Simulation summary

DFT-r2SCAN gives EuCuBi in P6₃/mmc a maximum local spin moment of 6.552 μ_B.
PBEsol+DMFT gives MoCrSb₄ in Cm (biaxially strained by +2.4% in the (001) plane) a largest long-lived d-shell local moment in the paramagnetic state of 2.891 μ_B and a largest equal-time local magnetic moment of any d shell of 3.304 μ_B.